formula & symmetry & theory & bulk modulus [GPa] \\
\hline
MgGaAlS3Se & #9 & MACE-MPA-0 (machine-learned potential) & 37 \\
LuNi4Cu3O12 & #204 & PBEsol & 231 \\